Simulation summary

GeSb4Te4 in P-3m1 by r2SCAN+rVV10 → density of states at the Fermi energy 0.033 per eV per atom